Computed values

Si(GeH3)3-GeH3 + HO2⁻ reaction in aqueous solution (Si–Ge bond oxidation, SiGe cluster model), 3 further explicit waters, etchant at 1 mol/L, multistep oxidation
functional: ωB97M-V/SMD//B3LYP-D4
remark: this method missed its lab check
electronic energy of the pre-reaction complex with respect to the separated reactants: -29.1 kJ mol⁻¹
electronic energy of the first transition state (Si-O bond formation) relative to the separated reactants: -21.2 kJ mol⁻¹
electronic energy ΔE of the addition intermediate referenced to the free reactants: -34.6 kJ mol⁻¹
electronic energy of the second transition state relative to the separated reactants (Ge-O forms, Si-Ge breaks and O-O breaks): 21.8 kJ/mol
Eel(product complex) − Eel(separated reactants): -458.9 kJ mol⁻¹

lone potassium adatom on suspended monolayer 1H-MoS2 with one Mo vacancy and its entire first S coordination shell of six atoms also vacant
functional: HSE06+rVV10 on r2SCAN+rVV10 geometries
remark: the same calculation in r2SCAN+rVV10 missed its lab check; the empty opening is metastable
binding energy at the most stable site, relative to the free atom (positive = bound): 3.48 eV
saddle-point energy for permeation relative to the free atom: -2.14 eV
energy of the lowest-energy site referenced to the adatom on the pristine sheet: -1.57 eV
energy relative to an adatom on the pristine sheet at the transition state for passing through: -0.23 eV

a-SiO2 slab with 4.1 surface OH per nm², reaction C5H9O2* + H* → tBuCOOH at a full inhibitor layer of pivalic acid (bound by tBuCOOH + OH* → C5H9O2* + H2O; 2.8 per nm²), 1.45 nm² cell
functional: transition-state theory on optB88-vdW//r2SCAN+rVV10
remark: r2SCAN+rVV10 missed its lab check on layers' densities and losses; one patch of a glass that a learned potential made; the slab has a lower form; with estimated vibrations
activation energy from the local Arrhenius slope for gaseous product desorption at 250 °C: 0.89 eV
log10 of the first-order rate constant for desorption of the gaseous product in s⁻¹ at 250 °C: 8.3

gas-phase dissociative electron attachment e⁻ + MgCl(NHMe) → MgCl + NHMe⁻
functional: B2GP-PLYP-D3(BJ)//ωB97X-D3(BJ)
remark: not checked against measurements
thermochemical reaction threshold ΔE(0 K): 2.73 eV

gas-phase reaction Mg(nPr)2 → Mg(nPr) + nPr
functional: ωB97M(2)//PBE0-D3(BJ)
remark: not checked against measurements
enthalpy of bond dissociation at 298 K: 239.9 kJ mol⁻¹

O vacancy with added N near the amorphous Al2O3/amorphous InGaZnO4 interface, 6.4 Å into the amorphous InGaZnO4 from interface 1
functional: HISS
remark: one site in one model; the passivant doesn't stay bonded at the defect; includes a wider rearrangement of the stack; the same calculation in HSE06 missed its lab check
defect level (+4/+3) above EV of a-InGaZnO4: 1.13 eV

the gas-phase dissociative ionization e⁻ + WO2H(OiPr) → W(O)H(OiPr)⁺ + O + 2 e⁻
functional: ωB97M-V//ωB97X-D3(BJ)
remark: not checked against measurements
thermochemical reaction threshold ΔE(0 K): 14.91 eV

amorphous HfO2 with 6.7 OH per nm², surface Hf atom (bonded to 6 O, and to C of the adsorbate; 3.3 Å below the adsorbate-free surface's top heavy atom) beside intact adsorbed CO, coverage 0.84 per nm²
functional: HSE06 ΔSCF on r2SCAN+rVV10 geometries
remark: its lab check passed, but had no case like this; one small patch, and a learned potential made the glass; its calibration, in a metal, may not carry over; less sure for a transition metal in a compound
Hf 4f7/2 core-electron binding energy (CEBE) from the adsorbate-free substrate's vacuum level on a scale anchored to one measured line: 20.80 eV

atomic F adsorbed on Ru/Si-terminated RuSi(110) (CsCl structure), 0.97 nm² cell
functional: r2SCAN+rVV10//rev-vdW-DF2
remark: not checked against measurements; the surface itself rearranges; may be far too high, as forms that rebuild the surface were set aside
mean energy of formation per adsorbate from F2(g) at 16.5 per nm²: -3.52 eV

decomposition CH3CH2CH2CH* → CH3CH2CH2C* + H* over Al-terminated γ-TiAl(110)
functional: rev-vdW-DF2
remark: not checked against measurements
reaction energy E_rxn, non-interacting separate adsorbates: -0.39 eV

amorphous Ga2O3, O atom (neighbours Ga at 1.79 Å (which has 4 O), Ga at 1.86 Å (3 O), Ga at 1.89 Å (4 O); 2.98 Å from the defect) at an O vacancy (charge +1; the missing O was bonded to 3 Ga; nearest metals Ga at 1.8 Å, Ga at 2.1 Å, Ga at 3.0 Å, Ga at 3.2 Å and Ga at 3.3 Å)
functional: HSE06 on r2SCAN geometries
remark: not checked against measurements; a learned potential made the glass; this form is never the stable one in HSE06
¹⁷O a_iso: -43.7 MHz
smallest-magnitude principal value of the ¹⁷O hyperfine tensor: -35.7 MHz
principal ¹⁷O hyperfine coupling constant of intermediate magnitude: -36.2 MHz
¹⁷O hyperfine principal value (largest in magnitude): -59.4 MHz

non-crystalline Si3N4 with 4.3 surface NH2 and 4.3 surface NH per square nanometer, bis(ethylcyclopentadienyl)ruthenium adsorbed on a full inhibitor layer of butyltrihydroxysilane (bound by Si(nBu)(OH)3 + NH2* → SiC4H11O3* + NH3; 3.4 per nm²), 1.16 nm² cell
functional: transition-state theory on rev-vdW-DF2//r2SCAN+rVV10
remark: not checked against measurements; one patch of a glass that a learned potential made; the slab has a lower form; with estimated vibrations
Arrhenius desorption activation energy of the intact molecule at 250 °C: 0.75 eV
common logarithm of k_des in s⁻¹ for the molecularly adsorbed species leaving intact at 150 °C: 9.3
common logarithm of k_des in s⁻¹ for the molecularly adsorbed species leaving intact at 250 °C: 11.0
common logarithm of k_des in s⁻¹ for the molecularly adsorbed species leaving intact at 350 °C: 12.2

amorphous InGaZnO4 (a-InGaZnO4), O atom (bonded to 3 In and 1 Ga at 1.89 to 2.52 Å), defect-free, quenched sample 1
functional: HSE06 on r2SCAN geometries
remark: such values missed their lab check; a learned potential made the glass
¹⁷O C_Q: 3.60 MHz

a-InGaZnO (In:Ga:Zn = 2:3:1), In atom (bonded to 5 O at 2.13 to 2.19 Å), defect-free, quenched sample 2
functional: r2SCAN
remark: such values missed their lab check, which had only other elements; a learned potential made the glass
¹¹⁵In nuclear quadrupole coupling constant (C_Q): 198 MHz
electric field gradient asymmetry parameter: 0.42

(0001) face of bare ruthenium, ordered monolayer of the thiol C7H8S (R-SH → RS* + ½ H2, R = benzyl), 4.54 molecules per nm², 2 per cell
functional: BEEF-vdW on rev-vdW-DF2 geometries
remark: not checked against measurements
energy change per molecule on reaction of the gas with the uncoated surface (negative if energy is released): -1.82 eV
work function Φ of the uncoated substrate: 5.23 eV

gas-phase reaction PMe2(CF3) → PMe2 + CF3
functional: a collision-limit estimate on ωB97M(2)//PBE0-D3(BJ)
remark: not checked against measurements
maximum possible log10 k∞ at 200 °C, k∞ in s⁻¹: -16.4
maximum possible log10 k∞ at 300 °C, k∞ in s⁻¹: -10.2
maximum possible log10 k∞ at 400 °C, k∞ in s⁻¹: -5.8

Si-terminated (112) slab of tetragonal WSi2 with O substituted at one Si site 4.4 Å below the surface, O relaxes off the site
functional: RPBE on rescaled rev-vdW-DF2 geometries
remark: the same calculation in rev-vdW-DF2 missed its lab check on pure metals
substitution energy of O for Si (O referenced to gas-phase H2O minus H2, Si to solid Si): 3.78 eV

bare tungsten(110), ZrCl4 adsorbed on a full inhibitor layer of (dimethylamino)trimethylsilane (bound by SiMe3(NMe2) → SiC5H14N* + ½ H2; 2.0 per nm²), 1.48 nm² cell
functional: optB88-vdW//r2SCAN+rVV10
remark: not checked against measurements; the inhibitors move aside, over an unknown barrier
molecular ΔE_ads (negative for binding): -1.54 eV

[Ge(H3SiO4)2(OH)2]⁰(aq), tetrahedral, singlet, ligand bound by 2 O, protonated at O ×6; ligand, in any protonation state: silicate
functional: ωB97M-V/SMD//B3LYP-D4 with 12 explicit outer waters
sum of IAO charges on the outer-shell water molecules: 0.39 e

amorphous In-Ga-Zn oxide (In:Ga:Zn = 3:1:2), O atom (bonded to 1 In, 1 Ga and 1 Zn; to 2 In, 1 Ga and 1 Zn without the defect; 3.10 Å from the defect) at an O vacancy holding two H (charge 0; as two H on metals; the missing O was bonded to 1 In, 1 Ga and 2 Zn; nearest metals Zn at 1.9 Å, Ga at 1.9 Å, Zn at 2.2 Å, In at 2.8 Å and Ga at 3.4 Å)
functional: r2SCAN
remark: such values missed their lab check; a learned potential made the glass
¹⁷O C_Q: 3.98 MHz
electric field gradient asymmetry parameter: 0.80

monoclinic ZrO2 [P21/c], Al on Zr's site next to a vacancy of O, charge +1, on the O site with 3 Zr at 2.05 to 2.16 Å, atom: O with 1 Al at 1.92 Å and 2 Zr at 2.05 to 2.09 Å, 1.9 Å from the defect
functional: r2SCAN
QTAIM atomic charge of O in the ground state: -1.41 e
shift in the QTAIM atomic charge of O from its value in the defect-free crystal: -0.11 e

polar orthorhombic (Pca21) ZrO2 with Si on 3.12% of the cation sites and uncompensated vacancies on 3.12% of the O sites, stress-free, one quasi-random Zr31SiO62 cell
functional: PBEsol
remark: not checked against measurements
K_VRH: 199 GPa
shear modulus (Voigt–Reuss–Hill average): 95 GPa

aqueous cleavage of the Si-Si bond of SiH2(OH)-SiH2CH3 (a cluster model of carbon-doped silicon) by F⁻, 3 further explicit waters, etchant at 1 mol/L, associative path
functional: LC-ωPBE-D3(BJ)/SMD//B3LYP-D4
remark: this method missed its lab check
ΔG‡ at 25 °C (maximum rise in G from the reactants or any prior minimum): 105.2 kJ mol⁻¹
common logarithm of the transition-state theory (TST) rate per bond per second in 1 molar etchant at 25 °C: -5.6

strontium and molybdenum co-doped ZrO2, monoclinic P21/c polymorph, 6.25% and 6.25% of cation sites respectively, stress-free, one quasi-random Zr28Sr2Mo2O64 cell
functional: r2SCAN+rVV10
volumetric mass density: 5.791 g/cc
effective IR-active phonon frequency: 325 cm⁻¹